Calculated properties

* CsMnAs in P4/nmm, no. 129: DFT (LDA) (remark: doubtful: the cell's symmetry or starting geometry may have kept it from a lower structure) electronic density of states near the Fermi level (within about 0.4 eV) 0.549 states/eV per atom
* Ni3Ag3Au2In16 in I222: hybrid DFT (HSE06) electronic density of states near the Fermi level (within about 0.4 eV) 0.344 states/eV per atom, energy of mixing ΔE$_{mix}$ (reference states: Ag$_3$AuIn$_8$ and Ni$_3$AuIn$_8$, both in space group Ibam) 25.20 meV/atom
* Ca$_6$O$_5$F in C2/m, no. 12, Cl substitutional on O (site 3 of 3), 1 in 15: DFT (LDA) electronic density of states near the Fermi level (within about 0.4 eV) 0.226 states/eV per atom
* Mg$_2$La in P6$_3$/mmc, no. 194, neutral La-on-Mg antisite (site 2 of 2), 36-atom cell: DFT (r2SCAN) electronic density of states near the Fermi level (within about 0.4 eV) 0.986 states/eV per atom
* Zr$_7$TaC$_4$N$_4$ in Pm, no. 6, Hf substitutional on Zr (site 3 of 7), 1 in 21: r2SCAN+SOC electronic density of states near the Fermi level (within about 0.4 eV) 0.290 states/eV per atom
* MgLaSb$_2$ in P4/nmm, no. 129, neutral La self-interstitial, 64-atom cell: DFT-PBEsol electronic density of states near the Fermi level (within about 0.4 eV) 0.478 states/eV per atom
* Zr$_5$Ge$_4$ in P6$_3$/mcm, no. 193, neutral H in an interstitial position, 36-atom cell: DFT (r2SCAN) electronic density of states near the Fermi level (within about 0.4 eV) 0.428 states/eV per atom
* Pt$_5$NiAs in Pmmm, no. 47, Ge substitutional on As, 1 in 4: DFT-PBEsol electronic density of states near the Fermi level (within about 0.4 eV) 1.109 states/eV per atom, M$_{tot}$ per cell 0.000 μ_B, max. atomic spin moment m$_s$ 0.705 μ_B
* V3Al in Pm-3n: WC electronic density of states near the Fermi level (within about 0.4 eV) 1.498 states/eV per atom, spin polarization near the Fermi level -1.23 %, max. atomic spin moment m$_s$ 0.051 μ_B
* Sr4Ni4Sn2Si5Ge in Cm: hybrid DFT (HSE06) electronic density of states near the Fermi level (within about 0.4 eV) 0.338 states/eV per atom
* NbB2 in P-3m1: DFT (r2SCAN) electronic density of states near the Fermi level (within about 0.4 eV) 0.332 states/eV per atom
* CrPtNi$_6$ in Fmmm, no. 69: DFT (r2SCAN) electronic density of states near the Fermi level (within about 0.4 eV) 1.192 states/eV per atom, spin polarization near the Fermi level -21.64 %, max. atomic spin moment m$_s$ 3.001 μ_B
* SrIn$_5$ in P6/mmm, no. 191, neutral Sr vacancy defect, 36-atom cell: r2SCAN+rVV10 (remark: doubtful) electronic density of states near the Fermi level (within about 0.4 eV) 0.456 states/eV per atom
* L10 NiFe in P4/mmm, no. 123, Sn substitutional on Ni, 25% Sn: hybrid DFT (HSE06) electronic density of states near the Fermi level (within about 0.4 eV) 0.378 states/eV per atom, spin polarization near the Fermi level -39.31 %, M$_{tot}$ per cell 13.76 μ_B, max. atomic spin moment m$_s$ 3.205 μ_B
* Heusler FeCo$_2$Ge, Mo substitutional on Co, 1 in 16: r2SCAN+rVV10 electronic density of states near the Fermi level (within about 0.4 eV) 0.238 states/eV per atom, spin polarization near the Fermi level 51.18 %, M$_{tot}$ per cell 45 μ_B, max. atomic spin moment m$_s$ 3.135 μ_B
* Au$_3$Ag in Cmmm, no. 65, neutral Ag vacancy defect, 32-atom cell: DFT (r2SCAN) electronic density of states near the Fermi level (within about 0.4 eV) 0.264 states/eV per atom
* Ta2Sn2S7Se in P3m1, As substituting for S (site 1 of 7), 1 in 28: optPBE-vdW electronic density of states near the Fermi level (within about 0.4 eV) 0.351 states/eV per atom
* Ba$_2$AlTe$_4$ in P2$_1$/m, no. 11, neutral Ba vacancy defect (8-fold site), 28-atom cell: DFT (r2SCAN) (remark: doubtful: the cells may differ in a second way, such as a distortion that only some of them made, so their differences needn't come from the stated change) electronic density of states near the Fermi level (within about 0.4 eV) 0.527 states/eV per atom
* FeRh$_3$Al$_2$ in P4/mmm, no. 123, Mn substitutional on Fe, 1 in 4: DFT (r2SCAN) electronic density of states near the Fermi level (within about 0.4 eV) 0.324 states/eV per atom, spin polarization near the Fermi level -32.19 %, M$_{tot}$ per cell 18.16 μ_B, max. atomic spin moment m$_s$ 4.055 μ_B
* HfZrGa$_2$ in Cc, no. 9, Pb substitutional on Ga (next to 2 Ga, 3 Hf and 4 Zr), 1 in 16: DFT-PBEsol electronic density of states near the Fermi level (within about 0.4 eV) 0.561 states/eV per atom
* Au$_3$Cu$_7$ in P$\bar{1}$, no. 2: vdW-DF-cx electronic density of states near the Fermi level (within about 0.4 eV) 0.281 states/eV per atom
* TaMoCuAl8 in Cm, neutral Mo-on-Al antisite (next to 7 Al, 3 Cu and 2 Mo), 33-atom cell: DFT (r2SCAN) electronic density of states near the Fermi level (within about 0.4 eV) 0.318 states/eV per atom
* IrPtCuAl in F-43m, Au substituting for Pt, 1 in 8: HSE03 electronic density of states near the Fermi level (within about 0.4 eV) 0.244 states/eV per atom
* MgIrP in P-62m, As substituting for P (next to 3 Ir and 6 Mg), 16.7% As: optPBE-vdW electronic density of states near the Fermi level (within about 0.4 eV) 0.311 states/eV per atom
* filled skutterudite LaRu$_4$As$_{12}$ in Im$\bar{3}$, no. 204: DFT-PBEsol electronic density of states near the Fermi level (within about 0.4 eV) 0.414 states/eV per atom
* MnRhSi in Pnma: vdW-DF2 electronic density of states near the Fermi level (within about 0.4 eV) 0.664 states/eV per atom, spin polarization near the Fermi level -24.38 %, max. atomic spin moment m$_s$ 3.014 μ_B
* BaCaPt$_2$Ga$_2$ in P$\bar{3}$m1, no. 164, neutral Ca vacancy defect, 24-atom cell: HSE03 electronic density of states near the Fermi level (within about 0.4 eV) 0.504 states/eV per atom
* AuCuSn2 in P-3m1, neutral Sn vacancy (next to 6 Au), 36-atom cell: HSE03 electronic density of states near the Fermi level (within about 0.4 eV) 0.328 states/eV per atom
* Ta$_2$Se in P4/nmm, no. 129, Re substitutional on Ta (14-fold site), 1 in 16: HSE12s electronic density of states near the Fermi level (within about 0.4 eV) 0.523 states/eV per atom
* Au32Al15Ge in I4/mmm: OFR2 electronic density of states near the Fermi level (within about 0.4 eV) 0.248 states/eV per atom
* HgSbAs in P3m1, Si substituting for Sb, 1 in 9: optB86b-vdW (remark: doubtful) electronic density of states near the Fermi level (within about 0.4 eV) 0.304 states/eV per atom
* Hf2ZrIrAu2Al3 in Amm2: optB86b-vdW electronic density of states near the Fermi level (within about 0.4 eV) 0.564 states/eV per atom